First-principles data

We ran r2SCAN on LaGe in Cmcm and found that its density of states at the Fermi level is 0.55 per eV per atom. We ran r2SCAN on Nb2As in Pnma, #62 and found that its density of states at the Fermi level is 0.52 per eV per atom. We ran r2SCAN on MgHf4Zr5 in P4/mmm and found that its density of states at the Fermi level is 1.16 per eV per atom. We ran r2SCAN on Ta2Ru5B2As in P4/mbm, #127 and found that its density of states at the Fermi level is 0.28 per eV per atom. When Ra3In2Bi4 in C2/m is calculated with r²SCAN+rVV10, the density of states at the Fermi level is 0.14 per eV per atom. When Sr2Au7Sn in P-4m2, #115 is calculated with r2SCAN, the density of states at the Fermi level is 0.28 per eV per atom. We ran r2SCAN on Y2AuZn7 in P-4m2 and found that its density of states at the Fermi level is 0.51 per eV per atom. When Ta2Nb2Pd in Fmmm, #69 is calculated with r2SCAN, the density of states at the Fermi level is 1.06 per eV per atom.